First-principles data

- organosilicate glass (SiCOH) with one methyl group to three Si (modelled as Si30C10O55H30), reaction Si-CH3 + H2S → Si-SH + CH4 of one molecule with one Si-CH3 bond, at one 1.84 Å bond picked as typical, with the attacked Si bonded to 3 O and 1 C, and the leaving C to 3 H and 1 Si at angles of 107°, 113° and 114° to the bond: r²SCAN+rVV10 (remark: this method missed its lab check on reaction energies; the glass is a bond-switching model) ΔG_rxn (25 °C, gas-phase byproduct, each gas at 1 bar) -0.50 eV, ΔG_rxn (400 °C, gas-phase byproduct, each gas at 1 bar) -0.44 eV, ΔG_rxn (900 °C, gas-phase byproduct, each gas at 1 bar) -0.36 eV
- silicon-rich hydrogenated amorphous silicon nitride (SiN:H) with 13% H (modelled as Si52N56H16), reaction Si-H + NH3 → Si-NH2 + H2 of one molecule with one Si-H bond, at one 1.48 Å bond picked as typical, with the attacked Si bonded to H at 1.48, N at 1.75, N at 1.76 and Si at 2.25 Å, and the leaving H to 1 Si: r²SCAN+rVV10 (remark: this method missed its lab check on reaction energies; the glass is a bond-switching model) ΔG_rxn (25 °C, gas-phase byproduct, each gas at 1 bar) -0.28 eV, ΔG_rxn (400 °C, gas-phase byproduct, each gas at 1 bar) -0.16 eV, ΔG_rxn (900 °C, gas-phase byproduct, each gas at 1 bar) -0.07 eV
- phosphosilicate glass (PSG) with P:Si = 1:8 (Si₃₂P₄O₇₄ model), reaction P-O + H2S → P-SH + H-O of one molecule with one P-O bond, at a single 1.59 Å bond chosen to give a low transition state and a low product, with the attacked P bonded to 4 O and the departing O bonded to 1 P and 1 Si at 136° to the bond: r²SCAN+rVV10 (remark: this method missed its lab check on reaction energies; the glass is a bond-switching model) reaction free energy (25 °C, 1 bar of each gas) 0.45 eV, reaction free energy (400 °C, 1 bar of each gas) 1.05 eV, reaction free energy (900 °C, 1 bar of each gas) 1.80 eV
- BPSG with an atomic ratio B:P:Si = 3:2:14 (modeled as Si₂₈B₆P₄O₇₅), reaction Si-O + H2S → Si-SH + H-O of one molecule with one Si-O bond, at a typical Si–O–Si linkage of 150°, breaking bond 1.61 Å, target Si bonded to 4 O, leaving O to 2 Si: r²SCAN+rVV10 (remark: this method missed its lab check on reaction energies; the glass is a bond-switching model) reaction free energy (25 °C, 1 bar of each gas) 1.96 eV, reaction free energy (400 °C, 1 bar of each gas) 2.58 eV, reaction free energy (900 °C, 1 bar of each gas) 3.35 eV
- glassy HfSiO₄, reaction Si-O + HCl → Si-Cl + H-O of one molecule with one Si-O bond, at a typical Si–O–Si linkage of 138°, breaking bond 1.62 Å, target Si bonded to 4 O, leaving O to 2 Si: r²SCAN+rVV10 (remark: this method missed its lab check on reaction energies; a learned potential made the glass; other bonds change too; the search is unsure in glasses with a metal; the attacked bond doesn't fully break) reaction free energy (25 °C, 1 bar of each gas) 1.99 eV, reaction free energy (400 °C, 1 bar of each gas) 2.56 eV, reaction free energy (900 °C, 1 bar of each gas) 3.30 eV
- glassy LaAlO₃, reaction La-O + HCl → La-Cl + H-O of one molecule with one La-O bond, at a representative 2.67 Å La–O bond, with the attacked La coordinated by 7 O, and the leaving O by 1 Al and 3 La at 100°, 102° and 103° to that bond: r²SCAN+rVV10 (remark: this method missed its lab check on reaction energies; a learned potential made the glass; other bonds change too; the search is unsure in glasses with a metal; the molecule falls apart with no barrier; includes a lasting rearrangement of the glass) reaction free energy (25 °C, 1 bar of each gas) 1.13 eV, reaction free energy (400 °C, 1 bar of each gas) 1.74 eV, reaction free energy (900 °C, 1 bar of each gas) 2.53 eV
- amorphous Na2Si2O5, reaction Na-O + NH3 → Na-NH2 + H-O of one molecule with one Na-O bond, at one 2.24 Å bond picked as typical, with the attacked Na bonded to 5 O, and the leaving O to 1 Si and 3 Na at angles of 86°, 116° and 120° to the bond: r²SCAN+rVV10 (remark: this method missed its lab check on reaction energies; a learned potential made the glass; other bonds change too; the search is unsure in glasses with a metal; the attacked bond doesn't fully break; includes a lasting rearrangement of the glass) reaction free energy (25 °C, 1 bar of each gas) 1.72 eV, reaction free energy (400 °C, 1 bar of each gas) 2.34 eV, reaction free energy (900 °C, 1 bar of each gas) 3.12 eV
- glassy La₂Si₂O₇, reaction La-O + CH3OH → La-OCH3 + H-O of one molecule with one La-O bond, one typical site with d(La–O) = 2.74 Å, CN(attacked La) = 7 O, CN(leaving O) = 4 La, ∠La–O–La = 94°, 105° and 133° to this bond: r²SCAN+rVV10 (remark: this method missed its lab check on reaction energies; a learned potential made the glass; other bonds change too; the search is unsure in glasses with a metal) reaction free energy (25 °C, 1 bar of each gas) 1.25 eV, reaction free energy (400 °C, 1 bar of each gas) 1.98 eV, reaction free energy (900 °C, 1 bar of each gas) 2.90 eV
- a-SiO_x with x = 1.75 (simulation cell: Si₄₀O₇₀), reaction Si-O + H2 → Si-H + H-O of one molecule with one Si-O bond, at a typical Si–O–Si linkage of 125°, breaking bond 1.62 Å, target Si bonded to 4 O, leaving O to 2 Si: r²SCAN+rVV10 (remark: this method missed its lab check on reaction energies; the glass is a bond-switching model) reaction free energy (25 °C, 1 bar of each gas) 2.16 eV, reaction free energy (400 °C, 1 bar of each gas) 2.65 eV, reaction free energy (900 °C, 1 bar of each gas) 3.29 eV